Simulation summary

A pair made of a germanium atom occupying an yttrium lattice site and a fluorine atom occupying an oxygen lattice site in cubic Y₂O₃ in Ia-3 (charge +2, on the Y site with 6 O at 2.25 to 2.33 Å, atom: O with 1 Ge at 1.80 Å and 3 Y at 2.41 to 2.46 Å, 1.8 Å from the defect) was studied in r2SCAN, where its QTAIM atomic charge of O in the ground state equals -1.40 e and its O Bader charge variation ΔQ with respect to the perfect lattice equals 0.07 e.
Within HSE06, a pair made of a vacancy on the gallium sublattice and a fluorine atom occupying an oxygen lattice site in beta-Ga₂O₃ in C2/m (Ga site with 4 O neighbours at a mean 1.84 Å and O site with 3 Ga neighbours at a mean 1.91 Å, magnetic moment 3 μ_B at q = +1 and 2 μ_B at q = 0, metastable configuration at q = 0) (remark: the spin is unsure) is found to have an offset ΔQ of the potential energy curve minima for charge states +1 and 0 of 2.45 amu^½ Å and a maximum atomic displacement between charge states +1 and 0 of 0.14 Å.
Within r²SCAN+rVV10, a 5-atom Re cluster on bare GaN(10-10) (lowest flat-lying form) is found to have a d_min(Re-Re) in the cluster of 2.17 Å, a minimum distance to surface N atoms of 1.93 Å, a Σq_Bader over the cluster atoms of 1.38 e, a net Hirshfeld spin moment of the cluster of 0.5 μ_B and an adhesion energy relative to the free cluster frozen in its supported geometry (positive = bound) of 12.92 eV.
Within PBEsol, vacancy-assisted diffusion of substitutional silver on zirconium sites in cubic ZrN (path: the lowest for long-range travel) (remark: a rival form or path lies close; it may have changed its form; not checked against measurements) is found to have an Em at -2% biaxial (001) in-plane strain, most favourable orientation of 3.755 eV and an Em under [100] uniaxial stress at -1% strain (most favourable orientation) of 3.527 eV.
the ALD surface step MoO₂Br₂* + B* → MoO₂Br* + BBr* on Mo(110) with 23.2 nm⁻² of preadsorbed B (surface cell area 1.12 nm²) was studied in RPBE//rev-vdW-DF2 (remark: a ligand has nearly left the adsorbed molecule), where its E_act vs. separately adsorbed reactants equals 0.97 eV.
Within ωB97X-D3(BJ), the gas-phase ligand-exchange TS for Si(CH₂CH₃)₃(CH₃) + Zn(C₂H₅)₂ → Si(CH₂CH₃)₄ + Zn(C₂H₅)(CH₃) (on the S = 0 spin surface) is found to have a breaking silicon–carbon bond distance of 2.36 Å, a Mayer bond order (MBO) of the Si–C bond being broken of 0.40, a breaking zinc–carbon bond distance of 2.12 Å, a Mayer bond order (MBO) of the Zn–C bond being broken of 0.49, a bond-forming Si···C distance of 2.37 Å and a Mayer bond index for the forming Si-C bond of 0.44.
SiCl₄ on the Si-terminated ZrSi₂(021) surface (axes c < a < b) was studied in detailed balance with unit sticking on r²SCAN+rVV10//rev-vdW-DF2 (remark: the same calculation in rev-vdW-DF2 missed its lab check on binding energies), where its lg(k_des/s⁻¹) at T = 200 °C equals 12.3, its lg(k_des/s⁻¹) at T = 300 °C equals 12.8 and its lg(k_des/s⁻¹) at T = 400 °C equals 13.1.
Within r²SCAN+rVV10, the band of the antisymmetric N-H stretch of weakly hydrogen-bonded NH2 bonded to Al (6 modes per cell) at the reacting site before the step N-H* + HfCl4 → N-HfCl3* + HCl on AlN(10-10) fully covered with Al–NH₂ and N–H groups (one adsorbate per top-layer Al or N) (cell area 0.9 nm²) (remark: not checked against measurements) is found to have an IIR per cell (E ⊥ surface) of 1.8 km/mol.
Within DD-PBE0 on r²SCAN geometries, amorphous Ge₂As₃Se₅ with one added Mo atom (total charge +4, EF halfway between the band edges, sample mean over cells with the metal at each cell's lowest-energy site) (remark: not checked against measurements; a learned potential made the glass; charge or spin leaves the guest in some cells; an electronic state is unsure; the guest binds to a flaw of the glass in some cells) is found to have an incorporation energy relative to an isolated Mo atom of -2.36 eV.
An O atom (neighbours Ga at 1.89 Å (which has 4 O), Ga at 1.93 Å (4 O), Ga at 1.97 Å (5 O); 2.45 Å from the defect) at an O vacancy holding two H (charge 0; as two H on metals; the missing O was bonded to 3 Ga; nearest metals Ga at 1.6 Å, Ga at 2.1 Å, Ga at 2.4 Å, In at 3.3 Å and Ga at 3.4 Å) in non-crystalline In-Ga oxide of metal composition In:Ga = 1:1 was studied in r2SCAN (remark: not checked against measurements; a learned potential made the glass; includes a lasting rearrangement of the glass; with the core hole its sign may differ), where its O 1s BE shift (initial state only) vs. mean O BE of the defect-free film equals 0.93 eV and its O 1s binding energy shift without final-state effects, relative to the same atom in the absence of the defect equals 0.58 eV.
a Ga vacancy near the interface of SiO₂ on the polar faces of Al₀.₂₅Ga₀.₇₅N (interface 1 (SiO₂ against metal-polar (0001) Al₀.₂₅Ga₀.₇₅N), 5.8 Å into Al₀.₂₅Ga₀.₇₅N, bonded to 4 N) was studied in HISS (remark: one site in one model; a metastable level in HSE06; the defect moves or rebonds away from this site; includes a wider rearrangement of the stack; not converged with the cell's size; an unsure charge correction; the same calculation in HSE06 missed its lab check), where its +3/+2 trap level above the Al₀.₂₅Ga₀.₇₅N valence band edge equals 1.73 eV.
Within PBEsol on HSE06 geometries, a pair made of hydrogen at an interstitial site and a vacancy on the aluminum sublattice in theta-Al₂O₃ (charge +1, spin 3/2, on the Al site with 4 O at a mean 1.77 Å, about Cs symmetry, nucleus: Al with 6 O at 1.84 to 1.96 Å, part of the defect, 3.49 Å from the atom with the most spin) (remark: the isotropic part lacks core polarization) is found to have an isotropic ²⁷Al HFCC of -13.6 MHz and an axial part b of the aluminum-27 hyperfine interaction (A∥ = A_iso + 2b) of 0.19 MHz.